DFT results

ZnGaInO4 (#10), Hf_{In}–Zn_{Ga} pair, ordered cations, ground-state configuration in each charge state / HSEsol (remark: not checked against measurements) / Ω_rel at q = 0: 1.4 Å³ / formation energy sensitivity to equibiaxial tensile strain in the (001) plane for the defect with charge 0, ∂E_form/∂ε: -26 meV/% / strain coefficient of the formation energy for uniaxial stress along [100], tension positive, charge state q = 0: -9 meV/%
protonation of adsorbed acac by CH3OH* to form Hacac* and CH3O* on Ru(10-11), Hacac: acetylacetone (enol), acac: acetylacetonate / r2SCAN+rVV10//rev-vdW-DF2 (remark: the same calculation in rev-vdW-DF2 missed its lab check) / reaction barrier referenced to the separately adsorbed reactants: 0.58 eV
monoclinic HfO2 (P21/c), Ti migration by the vacancy mechanism, path: the lowest for long-range travel along one line, on Hf's site, paired with a vacancy of Hf, charge -4 / hybrid DFT (HSE06) (remark: not checked against measurements) / migration energy barrier: 2.39 eV
reaction cyclo[CCCHCHCH]* → CCHCHCHC* on Si-terminated C49-TiSi2(021) (axes a < c < b) / r2SCAN+rVV10//rev-vdW-DF2 (remark: not checked against measurements) / ΔE_rxn (species adsorbed separately): 0.32 eV